Computed values

| Compound | Space group | Case | Method | Remark | Result | expt. |
|---|---|---|---|---|---|---|
| GeO2 | C2/c | - | SevenNet-l3i5+D3(BJ) (machine-learned potential) | - | formation energy from the elements -1.61 eV per atom | GeO2 (quartz form, P3121): formation enthalpy -540.1 kJ/mol (298 K) |
| In3GaN4 | C2/m | +1.6% biaxial strain in the (001) plane, other dimensions held | DFT-PBEsol | doubtful: the gap is so narrow that the bands may be crossed or inverted | calculated electronic band gap 0.02 eV | - |
| In2GaAlO6 | P-6m2 | +0.8% uniaxial strain along [0001] | SCAN | - | calculated Eg^dir 2.372 eV | - |
| Zn2As3I | C2/c | -1.5% uniaxial strain along [010] | PET-OMat-S (machine-learned potential) | - | average volume per atom 24.2 Å³/atom | - |